Simulation summary

formula & system & functional & remark & a [Å] & lattice constant c [Å] \\
\hline
In-doped layered hexagonal AlN (8.33% of cation sites, layers held flat) & epitaxially strained to the (0001) plane of the wurtzite phase at -2% biaxial strain, single Al44In4N48 SQS & r2SCAN+rVV10 & not checked against measurements & 3.076 & 4.667 \\